Computed values

When transition state 2 of the aqueous-phase In(OH)F(H2O)-NHIn(OH)2(H2O) + HF reaction (In–N scission, cluster model of InN) (3 further explicit waters, etchant at 1 mol/L, a path on which the metal first binds the new group; at this point: In-N breaks and H transfer) is calculated with B3LYP-D4/C-PCM, the In(central)–N(leaving) bond length is 2.996 Å and the magnitude of the imaginary frequency ν‡ is 144 cm^-1.

When the first transition state (TS1) along the pathway by which HF breaks the In–N bond of In(OH)F(H2O)-NHIn(OH)2(H2O) (a cluster representing InN) in water (3 further explicit waters, etchant at 1 mol/L, a path on which the metal first binds the new group; at this point: In-F forms and In-O breaks) is calculated with B3LYP-D4/C-PCM, the In(central)–N(leaving) bond length is 2.175 Å, the magnitude of the imaginary frequency ν‡ is 116 cm^-1, the incipient In–F bond length is 2.603 Å and the attack angle relative to the bond to the leaving group is 85 degrees.

When the reaction of InCl3 with N2H4 to form In(NH2NH)Cl2 and HCl in the gas phase is calculated with ωB97X-D3(BJ), the interatomic distance R(In-N) of the newly created bond in the first product is 1.98 Å, the Mayer's bond order for the new indium-nitrogen bond in the first-listed product is 1.12, the q_In (Hirshfeld, product 1) is 0.67 e, the interatomic distance R(H-Cl) of the newly created bond in the second product is 1.28 Å and the second-product Mayer bond order for the newly created H–Cl bond is 0.99.

We ran B3LYP-D4/C-PCM on the intermediate in the aqueous cleavage of the In-N bond of [In(OH)3-NH2]⁻ (a cluster model of InN in an alkali) by HF with H3O⁺ (3 further explicit waters, etchant at 1 mol/L, its parts already together, a path on which the metal first binds the new group; at this point: with the bond whole and a new group other than water on the metal) and found that its In(central)–N(leaving) bond length is 2.284 Å, its new In–F bond length is 2.095 Å and its angle θ between the newly formed bond and the bond to the leaving group (LG) is 94 degrees.

When In(OH)2(H2O)-NH2 in water (before any attack on the bond shown by the dash, its lowest tautomer has a proton moved) is calculated with B3LYP-D4/C-PCM, the In(central)–N(leaving) bond length is 2.239 Å.

We ran B3LYP-D4/C-PCM on the first transition state (TS1) along the pathway by which HF breaks the In–N bond of InCl2(H2O)-NH2 (a cluster representing InN) in water (3 further explicit waters, etchant at 1 mol/L, a path on which the metal first binds the new group; at this point: In-F forms) and found that its In(central)–N(leaving) bond length is 2.194 Å, its magnitude of the imaginary frequency ν‡ is 85 cm^-1, its incipient In–F bond length is 3.038 Å and its attack angle relative to the bond to the leaving group is 60 degrees.

We ran B3LYP-D4/C-PCM on the intermediate in the aqueous cleavage of the In-N bond of In(OH)F(H2O)-NHIn(OH)2(H2O) (a cluster model of InN) by HCl (3 further explicit waters, etchant at 1 mol/L, its parts already together, a path on which the metal first binds the new group; at this point: with the bond whole and a new group other than water on the metal) and found that its In(central)–N(leaving) bond length is 2.179 Å, its new In–Cl bond length is 2.435 Å and its angle θ between the newly formed bond and the bond to the leaving group (LG) is 127 degrees.

When the first transition state in the aqueous cleavage of the In-N bond of [In(OH)3-NH2]⁻ (a cluster model of InN in an alkali) by HF2⁻ (3 further explicit waters, etchant at 1 mol/L, a path on which the metal first binds the new group; at this point: In-F forms) is calculated with B3LYP-D4/C-PCM (remark: continuum solvation is poor at so high a charge), the In(central)–N(leaving) bond length is 2.204 Å, the magnitude of the imaginary frequency ν‡ is 85 cm^-1, the incipient In–F bond length is 2.922 Å and the attack angle relative to the bond to the leaving group is 74 degrees.

When gaseous In(NEtMe)3 is calculated with PBE0-D3(BJ), the In-N bond length (central atom to ligand) is 2.034 Å, the q_IAO of the central In is 1.01 e and the Q_Bader of the central In is 1.60 e.